[MACE-MPA-0 (machine-learned potential)] L10 AgAu (space group P4/mmm), (101) surface, d_slab = 14.4 Å: E_surf = 0.67 J/m2
[EAM (force field)] CuCo (space group C2/m), (100) surface, d_slab = 4.0 Å: E_surf = 1.72 J/m2
[DFT (PBEsol)] Mg3STe2 (space group P-3m1), (11-20) surface, d_slab = 10.0 Å: E_surf = 0.60 J/m2
[DFT (PBEsol)] titanium(IV) oxide (space group Pnma), (010) surface, d_slab = 5.6 Å: E_surf = 0.31 J/m2 [lab value: TiO2 (rutile, P42/mnm): mean surface energy = 2.2 J/m² (surface enthalpy)]
[MACE-MPA-0 (machine-learned potential)] Cd3SeTe2 (space group P3m1), (11-20) surface, d_slab = 6.9 Å: E_surf = 0.19 J/m2
[DFT (PBEsol)] CuNaSe (space group P4/nmm), (100) surface, d_slab = 4.0 Å: E_surf = 0.44 J/m2
[EAM (force field)] nickel, (111) surface, d_slab = 8.0 Å: E_surf = 1.44 J/m2 [lab value: Ni (Fm-3m): mean surface energy = 2.28 J/m²]
[rev-vdW-DF2] InAuSeTe (space group R3m), (11-20) surface, d_slab = 9.1 Å (remark: doubtful: it includes the strain energy of another functional's geometry): E_surf = 0.23 J/m2
[RPBE] ordered Sc0.5Al0.5N (space group R-3m), (10-10) surface, d_slab = 3.5 Å (remark: doubtful: it includes the strain energy of another functional's geometry): E_surf = 1.83 J/m2
[DFT (PBEsol)] MoW2Ta2 (space group Fmm2), (010) surface, d_slab = 9.1 Å: E_surf = 3.03 J/m2
[PET-OMat-S+D3(BJ) (machine-learned potential)] ZnMg5O6 (space group C2/m), (100) surface, d_slab = 13.6 Å: E_surf = 2.62 J/m2
[r2SCAN meta-GGA] AlSc5N6 (space group C2/m), (100) surface, d_slab = 6.6 Å: E_surf = 1.24 J/m2
[revPBE] MnP-type PdSi (space group Pnma), (010) surface, 5.2 Å film (remark: doubtful: it includes the strain energy of another functional's geometry): E_surf = 1.27 J/m2
[EAM (force field)] NiFe (space group R-3m), (11-20) surface, d_slab = 8.8 Å: E_surf = 1.85 J/m2
[DFT-LDA] AuAsTe2 (space group P3m1), (11-20) surface, 9.4 Å film (remark: doubtful: it includes the strain energy of another functional's geometry): E_surf = 0.17 J/m2
[DFT (PBE)] B31 rhodium monogermanide, (001) surface, d_slab = 12.9 Å (remark: doubtful: it includes the strain energy of another functional's geometry): E_surf = 1.56 J/m2